Calculated properties

HfCo2Ga (Fm-3m), -1% uniaxial strain along [111] / PBEsol+DMFT / maximum long-time d-shell magnetic moment in the paramagnetic phase: 0.392 μB / maximum instantaneous local moment of a d shell: 1.433 μB / mass enhancement m*/m: 1.772
Sc3Ru2Al (P4/mmm) / PBEsol+DMFT / maximum long-time d-shell magnetic moment in the paramagnetic phase: 0.000 μB / maximum instantaneous local moment of a d shell: 1.437 μB / mass enhancement m*/m: 1.048
Ti2Pt2GaSb (I-42d) / PBEsol+DMFT / maximum long-time d-shell magnetic moment in the paramagnetic phase: 0.000 μB / maximum instantaneous local moment of a d shell: 1.587 μB
Pd2CuIn (I4/mmm) / PBEsol+DMFT / maximum long-time d-shell magnetic moment in the paramagnetic phase: 0.000 μB / maximum instantaneous local moment of a d shell: 0.656 μB / mass enhancement m*/m: 1.012
BaMnWO6 (P312), -1% uniaxial strain along [11-20] / PBEsol+DMFT / maximum long-time d-shell magnetic moment in the paramagnetic phase: 2.941 μB / maximum instantaneous local moment of a d shell: 3.146 μB
HfV3C4 (Pm-3m) / PBEsol+DMFT / maximum long-time d-shell magnetic moment in the paramagnetic phase: 0.153 μB / maximum instantaneous local moment of a d shell: 1.737 μB / mass enhancement m*/m: 1.188
Fe2Pd3Au (P4/mmm) / PBEsol+DMFT / maximum long-time d-shell magnetic moment in the paramagnetic phase: 2.862 μB / maximum instantaneous local moment of a d shell: 2.988 μB
Pt4Ni6LiAu (I4/mmm), on the lattice of Pt4Pd6LiAu / PBEsol+DMFT / maximum long-time d-shell magnetic moment in the paramagnetic phase: 0.567 μB / maximum instantaneous local moment of a d shell: 1.076 μB / mass enhancement m*/m: 2.359
CaVO2 (R-3m) / PBEsol+DMFT (remark: not the ground state) / maximum long-time d-shell magnetic moment in the paramagnetic phase: 2.909 μB / maximum instantaneous local moment of a d shell: 2.987 μB
CsCl-type CoGa / PBEsol+DMFT / maximum long-time d-shell magnetic moment in the paramagnetic phase: 0.216 μB / maximum instantaneous local moment of a d shell: 1.370 μB / mass enhancement m*/m: 1.491
CoNi2Ga (P4/mmm), -2% uniaxial strain along [001] / PBEsol+DMFT / maximum long-time d-shell magnetic moment in the paramagnetic phase: 1.248 μB / maximum instantaneous local moment of a d shell: 1.696 μB / mass enhancement m*/m: 3.344
V3S2 (I4/mmm), on the lattice of Ta3S2 / PBEsol+DMFT / maximum long-time d-shell magnetic moment in the paramagnetic phase: 0.541 μB / maximum instantaneous local moment of a d shell: 2.010 μB / mass enhancement m*/m: 1.510